SiH3SiH2_ad on the Si termination of tetragonal MoSi2(112) already bearing Cl adatoms at an areal density of 8.1 nm⁻² (1.24 nm² of surface per periodic cell) was studied in r2SCAN+rVV10//rev-vdW-DF2 (remark: the same calculation in rev-vdW-DF2 missed its lab check on clean surfaces; the surface itself rearranges; the layer rearranges into a higher form than its reference, and a lower one may exist; the layer has a lower arrangement that the search missed; may include a further rebuilding of the surface), where its formation energy relative to SiH4(g) and H2(g) equals 0.30 eV and its adsorption energy penalty vs. the clean surface (positive = weaker binding) equals 1.26 eV.

Within r2SCAN meta-GGA, interstitial O near the interface of SiO2 on 4H-SiC(11-20) (0.8 Å into the amorphous SiO2 from interface 1, bonded to 2 Si at charge 0, bonded to 2 Si at charge -2, Fermi level at the VBM of 4H-SiC, against O2 molecules) (remark: one site in one model; its rebonding leaves an atom further out short of a bond; its depth differs with its charge; not checked against measurements) is found to have a defect formation energy E_f for q = -1 of 0.55 eV.